Simulation summary

LuNbO4 (P21)
functional: MACE-MPA-0 (machine-learned potential)
energy of formation: -3.24 eV per atom